[HSE06 on r²SCAN geometries] amorphous In-Zn-O with In:Zn = 2:1, Zn atom (bonded to 3 O at 1.87 to 1.97 Å), sample 6, generated by quenching, no defect introduced (remark: such values missed their lab check; a learned potential made the glass): quadrupole coupling C_Q of ⁶⁷Zn = 50.0 MHz
[LDA] AbbA BcA-stacked HfSSe/GaSe heterobilayer with HfSSe on top (Se-Hf-S from the bottom), stacking sequence read from the bottom up, capital letters denote anions, lattice-matched by strain (remark: not checked against measurements): valence band maximum relative to the vacuum above = -5.870 eV, conduction band minimum relative to the vacuum above = -5.246 eV
[DD-PBE0 on HSE06 geometries] monoclinic gallium oxide, Al–Mg complex (AlGa–MgGa), charge 0, spin 1/2, on the Ga site with 6 O at a mean 2.00 Å and the Ga site with 6 O at a mean 2.00 Å, about C1 symmetry, nucleus: Ga with 4 O at 1.81 to 1.86 Å, 3.23 Å from the atom with the most spin: quadrupole coupling eQVzz/h of ⁶⁹Ga = 17.3 MHz, net spin on the atom (in its Voronoi cell) = -0.002 electrons
[PBEsol on HSE06 geometries] diamond cubic silicon, Ga–Co complex (Ga_Si–Co_i), charge 0, spin 1, about C3v symmetry, nucleus: Co with 1 Ga at 2.43 Å and 9 Si at 2.45 to 2.76 Å, part of the defect and with the most spin (remark: not checked against measurements): quadrupole coupling eQVzz/h of ⁵⁹Co = 19.0 MHz
[LAK ΔSCF on r²SCAN geometries] amorphous In-Ga-Zn oxide (In:Ga:Zn = 2:1:1), O atom (neighbours Zn at 1.99 Å (which has 4 O), Zn at 2.04 Å (4 O), In at 2.11 Å (4 O), In at 2.23 Å (6 O)), defect-free, quenched sample 8 (remark: not checked against measurements; a learned potential made the glass): core-level O 1s binding-energy shift (relative to its element's mean in the defect-free film) = 0.61 eV
[HSE06 on r²SCAN geometries] amorphous In-Ga oxide (In:Ga = 2:1), O atom (bonded to 3 In and 1 Ga; 3.72 Å from the defect) at an O vacancy holding one H (charge +1; as H on metal; the missing O was bonded to 4 In; nearest metals In at 2.2 Å, In at 2.2 Å, In at 2.4 Å, In at 2.6 Å and In at 3.6 Å) (remark: such values missed their lab check; a learned potential made the glass): quadrupole coupling C_Q of ¹⁷O = -1.40 MHz
[RPBE//rev-vdW-DF2] the reaction CH2OH* → CHOH* + H* on Si-terminated ZrSi2(021) (axes c < a < b) (remark: not checked against measurements): reaction energy (each species adsorbed separately) = 0.53 eV
[optB88-vdW on rev-vdW-DF2 geometries] clean rutile SnO2(110), ordered monolayer of the amine C18H39N (R-NH2 → RNH2*, R = octadecyl), 4.66 molecules/nm², 2 per cell (remark: not checked against measurements; sensitive to the slab's thickness; not every molecule is bonded to the surface): reaction energy per molecule (from the uncoated surface and the gas, negative if favourable) = -3.38 eV
[HSE06 on r²SCAN geometries] amorphous In-Ga-O with In:Ga = 3:1, O atom (bonded to 3 In and 1 Ga at 1.96 to 2.24 Å), sample 8, generated by quenching, no defect introduced (remark: such values missed their lab check; a learned potential made the glass): quadrupole coupling C_Q of ¹⁷O = -3.15 MHz
[RPBE//rev-vdW-DF2] NH2 on CH2CHCH2-precovered Rh(211) (2.8 CH2CHCH2/nm²), periodic surface cell of 1.07 square nanometres (remark: the same calculation in rev-vdW-DF2 missed its lab check on clean surfaces): formation energy (against NH3(g) and H2(g)) = 0.25 eV, change in adsorption energy from the clean surface (positive if weaker) = 0.77 eV
[r2SCAN] InN (P63mc) with Ge on 6.25% of the In sites (2.0×10²¹ cm⁻³), periodic array of neutral dopants, at the undoped r2SCAN lattice, no spin-orbit coupling (remark: not checked against measurements): Fermi level above the conduction band edge (undoped host with as many electrons in rigid bands) = 2.065 eV, density of states at the Fermi level (undoped host with as many electrons in rigid bands) = 3e+21 per eV per cm³
[PBE0-D4//rev-vdW-DF2] solid Cr(C8H10O2)(CO)3 (C8H10O2 has SMILES COc1cccc(OC)c1), crystalline molecular solid, Pnma symmetry, primitive-cell Z = 8 (remark: the same calculation in rev-vdW-DF2 missed its lab check on differences between like compounds; the volume may be wrong, to judge by measurements): static sublimation energy (no vibrations) = 113.4 kJ/mol, sublimation enthalpy at 298 K = 107.6 kJ/mol, D4 dispersion part of the static sublimation energy = 101.0 kJ/mol
[PBEsol on r²SCAN geometries] divanadium nitride (P-31m), Na interstitial (Na_i) (remark: not checked against measurements): solution energy (against bulk Na) = 7.41 eV
[LDA on r²SCAN+rVV10 geometries] a shorted capacitor of polar (Pca21) Hf0.5Zr0.5O2 (111) between Ir(111) electrodes, 6 cation planes thick, ordered alloy, fcc Ir strained to fit the film, abrupt single-domain model, polarization counted from cubic fluorite, with 1/2 N added for each outermost cation at its top interface, polarized toward the top interface (remark: not checked against measurements): out-of-plane electric field in the film (negative if it opposes the polarization) = 1.0 MV/cm
[r²SCAN + T-matrix] 4H-silicon carbide, Ga-on-Si substitution (GaSi), 4H, Si(h) site, q = -1 (remark: not checked against measurements; the defect's scattering is probably a little low; a charged defect's resonance can depend on the cell's size): lowest resonant phonon-scattering frequency (sharp or broad, from the scattering phase shifts) = 6.1 THz
[transition-state theory with Eckart tunneling on PW6B95-D3(BJ)//ωB97X-D3(BJ)] gas-phase proton-transfer reaction Ni(CH2CHCH2)2 + HBr → Ni(CH2CHCH2)Br + CH3CHCH2 (remark: the same calculation in ωB97M-V missed its lab check on rates): log10 of the rate constant in cm³ molecule⁻¹ s⁻¹ (100 °C, high-pressure limit) = -16.6, log10 of the rate constant in cm³ molecule⁻¹ s⁻¹ (200 °C, high-pressure limit) = -15.9, log10 of the rate constant in cm³ molecule⁻¹ s⁻¹ (300 °C, high-pressure limit) = -15.3, log10 of the rate constant in cm³ molecule⁻¹ s⁻¹ (400 °C, high-pressure limit) = -14.9